According to hybrid DFT (HSE06), hexagonal Y₂FeCo₃ (P6₃/mmc) (remark: doubtful: it includes the strain energy of another functional's geometry) has an enthalpy of formation of 0.0 eV per atom. At the optB88-vdW level, rhombohedral Ru₆Pt (R3̄m) (remark: doubtful: it includes the strain energy of another functional's geometry) shows an enthalpy of formation of 0.1 eV per atom. At the DFT (LDA) level, monoclinic Mg₂ZrAgAuGa₂ (P2/m) (remark: doubtful: it includes the strain energy of another functional's geometry) shows an enthalpy of formation of -0.4 eV per atom. According to MACE-MPA-0 (machine-learned potential), orthorhombic Zr₂PdPtGe₂ (Pmc2₁) has an enthalpy of formation of -1.0 eV per atom. According to PET-OMAD-S (machine-learned potential), tetragonal NbAu₈ (I4/mmm) has an enthalpy of formation of 0.0 eV per atom. According to DFT (r2SCAN), Nb2WSi6 (C222) has an enthalpy of formation of -0.4 eV per atom. At the r²SCAN+D3(BJ) level, a two-dimensional crystal of rhombohedral Ta₂W₂O₁₁ (R3̄m) (1 monolayer) shows an enthalpy of formation of -2.6 eV per atom. According to hybrid DFT (HSE06), triclinic Ir₂IBr₅ (P1) (remark: doubtful: it includes the strain energy of another functional's geometry) has an enthalpy of formation of -0.5 eV per atom. At the hybrid DFT (HSE06) level, In4Ga3N7 (I-4m2) shows an enthalpy of formation of -0.1 eV per atom. According to hybrid DFT (HSE06), tetragonal La₂Sc₂Sb₂P (I4/mmm) (remark: doubtful: it includes the strain energy of another functional's geometry) has an enthalpy of formation of -1.3 eV per atom. According to hybrid DFT (HSE06), monoclinic VWO₅ (C2/c) (remark: doubtful: it includes the strain energy of another functional's geometry) has an enthalpy of formation of -2.2 eV per atom. At the DFT (r2SCAN) level, orthorhombic Pd₁₀Au₂In₃Bi (Pmmm) shows an enthalpy of formation of -0.4 eV per atom.